At the DFT-PBEsol level, Ba3B6Sn2O16 (P-1) shows a volume of 12.4 A^3/atom.
At the TPSS level, an Al atom occupying a Si lattice site in Co3Ti3GeSi2 (#157) (substitution level 1/6) (remark: doubtful: the average over energy may be far from the value at the Fermi level itself, and can even change the other way) shows a near-Fermi-level density of states (DOS, window half-width ≈ 0.4 eV) of 0.689 states/eV per atom.
According to DFT (r2SCAN), the (1 0 0) surface of MnP-type PtGe (film 8.6 angstroms in thickness) (remark: doubtful) has a near-Fermi-level density of states (DOS, window half-width ≈ 0.2 eV) of 0.379 states/eV per atom.
At the DFT (r2SCAN) level, a Ge atom occupying an As lattice site in BeLiAs (#129) (substitution level 1/8) (remark: doubtful: it includes the strain energy of another functional's geometry) shows a substitution energy of 1.58 eV.